r2SCAN predicts that the vacancy–B complex (V_N–B_Ga) in wurtzite GaN (P63mc) (charge +3, Cs symmetry, local vibrational mode: the 6th highest of 9, mostly of atoms other than the defect's B, in a phonon gap) has a fractional contribution to the mode's kinetic energy from the larger contributor of 2 nitrogen atoms 1.52 Å from the defect's boron of 0.40, a fraction of the mode's kinetic energy on an N atom 1.52 Å from the defect's B (smaller fraction of 2 such atoms) of 0.31, a fraction of the mode's kinetic energy on a nearby N atom of 0.06, a fraction of the mode's kinetic energy on one N atom 1.53 Å from the defect B atom of 0.03 and a fraction of the mode's kinetic energy localized on the defect's B atom of 0.03.